DFT results

Sr₂Sn₄TeS₅ in C2, monoclinic by revTPSS (remark: doubtful: it includes the strain energy of another functional's geometry) => formation enthalpy -1.0 eV atom⁻¹
TaPd₂P₂ in P3̄m1, trigonal by SevenNet-0 (machine-learned potential) => formation enthalpy -0.6 eV atom⁻¹
TaV₃Nb₂Ru₂ in Fmmm, orthorhombic by DFT-HSE06 => formation enthalpy -0.3 eV atom⁻¹
LaZrNi₂ in Amm2, orthorhombic by GAM => formation enthalpy -0.1 eV atom⁻¹
Pb₂CdSnTe₄ in R3m, rhombohedral by DFT-HSE06 (remark: doubtful: it includes the strain energy of another functional's geometry) => formation enthalpy -0.4 eV atom⁻¹
TaWTi₂C₄ in R3m, rhombohedral by DFT-r2SCAN => formation enthalpy -0.7 eV atom⁻¹
CuPtAg₄ in C2/m, monoclinic by DFT-HSE06 => formation enthalpy 0.0 eV atom⁻¹
TiTa₂W₅ in I4/mmm, tetragonal by DFT-HSE06 (remark: doubtful: it includes the strain energy of another functional's geometry) => formation enthalpy 0.0 eV atom⁻¹
K₂SnNbO₆ in Fm3̄m, cubic by MS0 => formation enthalpy -2.1 eV atom⁻¹
TiGaSi in Cmcm, orthorhombic by r2SCAN+SOC => formation enthalpy -0.5 eV atom⁻¹
Ti₂Zr₂GeSi in P4mm, tetragonal by LAK (remark: doubtful: it includes the strain energy of another functional's geometry) => formation enthalpy -0.4 eV atom⁻¹
TaSc₂Ru₃ in P4/mmm, tetragonal by DFT (LDA) => formation enthalpy -0.6 eV atom⁻¹
Cu2ZnSiS2Se2 in Fmm2 by r2SCAN+D4 (remark: doubtful: it includes the strain energy of another functional's geometry) => formation enthalpy -0.6 eV atom⁻¹
Al₃InAsSb₃ in Cm, monoclinic by DFT-PBEsol => formation enthalpy -0.2 eV atom⁻¹
Hg₄SSeTe₂ in Amm2, orthorhombic by DFT-HSE06 => formation enthalpy -0.3 eV atom⁻¹
AlAsO₄ in Cmmm, orthorhombic by DFT-HSE06 (remark: doubtful: it includes the strain energy of another functional's geometry) => formation enthalpy -2.1 eV atom⁻¹; vs measured: AlAsO4 (P3121): formation enthalpy -1431.1 kJ/mol (298.15 K)
BaZnGaSn₂ in I4̄m2, tetragonal by DFT (LDA) (remark: doubtful: it includes the strain energy of another functional's geometry) => formation enthalpy -0.4 eV atom⁻¹
Cd₂PbS₂Te in P3m1, trigonal by PBEsol+D3 => formation enthalpy -0.4 eV atom⁻¹
ZrTi₃Pd₂ in Amm2, orthorhombic by LAK (remark: doubtful: it includes the strain energy of another functional's geometry) => formation enthalpy -0.3 eV atom⁻¹
ZrPd₂Cd in Fm3̄m, cubic by PET-OMAD-S (machine-learned potential) => formation enthalpy -0.6 eV atom⁻¹
MgHfCu4Zn2 in P4/mmm by DFT-PBEsol => formation enthalpy -0.1 eV atom⁻¹
Ti₃NbNi₂ in P4/mmm, tetragonal by DFT-PBEsol => formation enthalpy -0.2 eV atom⁻¹
Ti₂Ni in I4/mmm, tetragonal by RPA@r2SCAN => formation enthalpy -0.3 eV atom⁻¹; vs measured: Ti2Ni (Fd-3m): formation enthalpy -83.68 kJ/mol (298 K)
La₂RuCu₃ in R3̄m, rhombohedral by DFT-HSE06 (remark: doubtful: it includes the strain energy of another functional's geometry) => formation enthalpy -0.2 eV atom⁻¹
CaPd₂Al in Pmmn, orthorhombic by DFT-PBEsol => formation enthalpy -0.7 eV atom⁻¹
Pb₂SnI₆ in R3̄m, rhombohedral by DFT (LDA) => formation enthalpy -0.9 eV atom⁻¹
Pb₄SiGe₃ in Pmm2, orthorhombic by SevenNet-l3i5 (machine-learned potential) (remark: doubtful: it relaxed to a cell whose proportions differ from the given one's by over 8%) => formation enthalpy 0.2 eV atom⁻¹
Hf₆Mo₃TlIn₂ in Cmmm, orthorhombic by AM05 (remark: doubtful: it includes the strain energy of another functional's geometry) => formation enthalpy -0.2 eV atom⁻¹
LaNbSe₄ in P2/c, monoclinic by DFT-r2SCAN => formation enthalpy -1.4 eV atom⁻¹
MoFe4 in I4/m by DFT (LDA) (remark: doubtful: it includes the strain energy of another functional's geometry) => formation enthalpy 0.1 eV atom⁻¹
Pb₂Sb₂O₇ in C2/m, monoclinic by DFT-HSE06 => formation enthalpy -1.2 eV atom⁻¹
VNb2Mn3 in P4/mmm by MS-PBEl => formation enthalpy -0.2 eV atom⁻¹